| Crystal | Space group | Case | Functional | Result |
|---|---|---|---|---|
| SnBe₄S₄ | I4/m | - | r2SCAN+rVV10 | formation energy -0.61 eV/atom |
| Tc₃AlCu₃LaO₁₂ | P2/c | - | r2SCAN+U | magnetisation with spins free to turn 0.04 T; net moment per magnetic atom with spins free to turn 0.11 μB |
| MnMo₂Hf | P1 | - | r²SCAN | largest atomic moment 3.91 μB; magnetisation 0.00 T; size of the spin polarisation at Fermi level 0.00 %; lead of parallel spins over the best other order -180 meV per magnetic atom |
| CrNbC₂ | R-3m | - | PBEsol | shear modulus 207 GPa; Young's modulus 502 GPa |
| Cr₁₆GaCd₆GeAsS₃₁ | Cm | - | r²SCAN | bulk modulus 87 GPa |
| Sn₅GaSr | Cmc2₁ | - | PET-MAD, harmonic, on a structure that the potential relaxed and DFT didn't | lowest optical phonon at Γ (negative if imaginary) by a learned potential 28 cm⁻¹; highest phonon at Γ without the LO shift by a learned potential 214 cm⁻¹; lowest phonon among the waves that double the cell (negative if imaginary) by a learned potential 18 cm⁻¹; most imaginary phonon (negative, or 0 if there is none) by a learned potential 0 cm⁻¹; top of the phonon spectrum by a learned potential 214 cm⁻¹; mean phonon frequency by a learned potential 111 cm⁻¹ |
| Co3NiPdPtCu4 | P4/mmm | - | r²SCAN | volume 12.0 Å³/atom |
| Mn₅Ba₂N₅ | I4/m | - | r²SCAN | formation energy -0.64 eV/atom |
| quasi-skutterudite Sn₁₃Rh₄Ca₃ | - | (211) surface plane | r²SCAN | work function 4.16 eV |
| BiAl3O6 | R-3 | - | r2SCAN+rVV10 | net magnetic moment 0.00 μB/atom |
| MgC | R-3m | - | r2SCAN+rVV10 | net magnetic moment 0.00 μB/atom |
| TiCrN | P4/nmm | (001) surface plane | r²SCAN | surface energy 1.65 J/m2 |